Simulation summary

[r²SCAN-D4//ωB97X-D3(BJ)] gas-phase dissociative electron attachment e⁻ + W(CO)5(thf) → W(CO)4(thf)⁻ + CO, thf: tetrahydrofuran (remark: not checked against measurements): thermochemical threshold energy at 0 K = 0.53 eV
[ωB97M-V//ωB97X-D3(BJ)] gas-phase ion-pair formation e⁻ + BH(NMe2) → BH⁻ + NMe2⁺ (rearranged) + e⁻ (remark: not checked against measurements): thermochemical threshold energy at 0 K = 10.19 eV
[CCSD(T)//ωB97X-D3(BJ)] gas-phase dissociative electron attachment e⁻ + B(CH2SiMe3)Cl2 → B(CH2SiMe3)Cl⁻ + Cl (remark: not checked against measurements): thermochemical threshold energy at 0 K = 4.43 eV
[ωB97M-V//ωB97X-D3(BJ)] gas-phase ion-pair formation e⁻ + P(NHMe)3 → P(NHMe)2⁺ + NHMe⁻ + e⁻ (remark: not checked against measurements): thermochemical threshold energy at 0 K = 8.37 eV
[B2GP-PLYP-D3(BJ)//ωB97X-D3(BJ)] gas-phase dissociative ionization e⁻ + Cr(CO)5(SMe2) → Cr(CO)5⁺ + Me2S + 2 e⁻ (remark: not checked against measurements; the double hybrid and the other functionals disagree; a ground state's spin is unsure): thermochemical threshold energy at 0 K = 10.63 eV
[r²SCAN-D4//ωB97X-D3(BJ)] gas-phase dissociative ionization e⁻ + As(NH2)(OtBu)2 → As(OtBu)2⁺ + NH2 + 2 e⁻ (remark: not checked against measurements): thermochemical threshold energy at 0 K = 9.24 eV
[CCSD(T)//ωB97X-D3(BJ)] the gas-phase ion-pair formation e⁻ + HfF4(PH3) → HfF4⁻ + PH3⁺ + e⁻ (remark: not checked against measurements): thermochemical threshold energy at 0 K = 9.81 eV
[r²SCAN-D4//ωB97X-D3(BJ)] the gas-phase dissociative electron attachment e⁻ + YH(NEtMe)2 → Y(NEtMe)2⁻ + H (remark: not checked against measurements): thermochemical threshold energy at 0 K = 2.40 eV